Calculated properties

Al-doped cubic ZnS (F-43m) with 6.25% of the Zn sites substituted (1.6×10²¹ cm⁻³), neutral dopants in a periodic supercell, undoped r2SCAN lattice parameters, without SOC
functional: HSE06 on r2SCAN geometries
remark: this method missed its lab check
Moss–Burstein shift from rigid-band filling of the pure host to the same electron concentration: 1.367 eV
m*<sub>opt</sub> (undoped host, rigid bands, same electron concentration): 0.489 mₑ
unscreened intraband plasma energy ħω_p of the dopant-free host with the Fermi level rigidly shifted to the same electron density: 2.12 eV

non-crystalline Nb<sub>2</sub>O<sub>5</sub>, reaction Nb-O + H2 → Nb-H + H-O of one molecule with one Nb-O bond, one bond chosen for a low-lying TS, d(Nb–O) = 3.99 Å, ∠Nb–O–Nb = 55° and 167° from this bond, 6 O on the attacked Nb, 2 Nb on the leaving O
functional: transition-state theory on r2SCAN+rVV10
remark: not checked against measurements; a learned potential made the glass; other bonds change too; may be several orders of magnitude too high; the search is unsure in glasses with a metal; reducing the cations instead may be far more favourable; the attacked bond doesn't fully break; counted from a lower form of the glass; no tunnelling or back reaction
log₁₀ k<sub>eff</sub> (effective rate per bond in s⁻¹, equilibrium with 1 bar gas, 25 °C): -4.6

hydrogen-passivated Ge(100)-2×1 surface with one hydrogen atom on each dimer atom, etch step (*Ge)2(*GeH)Ge(OH) + H2O(g) → (*Ge)(*GeH)Ge(OH)2 + *GeH (H2O breaking the Ge-Ge back bond), simulation cell of 1.28 nm²
functional: rev-vdW-DF2//r2SCAN+rVV10
remark: r2SCAN+rVV10 missed its lab check on barriers
E(TS) − E(adsorbed reactants): 1.61 eV
transition-state energy minus the sum of the isolated reactant energies: 1.14 eV
reverse activation energy: 0.67 eV

2H-MoTe<sub>2</sub> (P6<sub>3</sub>/mmc), molybdenum-site potassium (K<sub>Mo</sub>)
functional: DD-RSH-CAM
remark: this charge state isn't settled
nearest-neighbour K–Te distance, charge state -3: 2.99 angstrom
off-center distance of the K dopant, charge state -3: 0.09 angstrom

gas-phase dissociative electron attachment e⁻ + Pd(NH2)(hfac) → Pd(hfac) + NH2⁻, hfac: hexafluoroacetylacetonato
functional: ωB97M-V//ωB97X-D3(BJ)
remark: not checked against measurements
thermochemical threshold at 0 K: 1.27 eV

Si<sub>0.5</sub>Ge<sub>0.5</sub>(100) 2×1 with a single F bonded to each dimer atom, etch step (*Ge)(*Si)(*SiF)GeF + F(g) → (*Ge)(*Si)GeF2 + *SiF• (F• breaking the Ge-Si dimer bond, from the Ge side), at a site where one Ge atom starts bonded to F at 1.74, Si at 2.40, Si at 2.47, Ge at 2.44 Å, 1.22 nm² cell
functional: HSE06-D3(BJ)//r2SCAN+rVV10 with a ωB97M-V cluster correction
remark: not checked against measurements; one random arrangement of the alloy
reaction energy from the separated reactants to the product: -3.11 eV

near-interfacial O_i defect in the a-HfO<sub>2</sub>/single-layer MoS<sub>2</sub> heterostructure, 0.4 Å into the monolayer MoS2 from interface 1, bonded to 3 Hf at charge +1, bonded to 3 Hf at charge -2
functional: HSE06+D3(BJ)
remark: one site in one model; its depth differs with its charge; this method missed its lab check
isotropic O-17 hyperfine coupling constant of the atom with the largest spin density, charge state -1: -49.5 MHz

monoclinic HfO<sub>2</sub> (P2<sub>1</sub>/c), indium–lutetium defect pair (In<sub>Hf</sub>–Lu<sub>Hf</sub>), μ<sub>tot</sub>(q = -1) = 1 μB, μ<sub>tot</sub>(q = -2) = 0 μB, q = -1 in a metastable atomic configuration
functional: DD-r2SCAN
remark: one charge is never the lowest (negative U); the pair isn't bound at some charges
configuration coordinate displacement ΔQ for the -1/-2 transition: 3.60 amu^½ Å
maximum displacement of any atom between the q = -1 and q = -2 geometries: 0.17 angstrom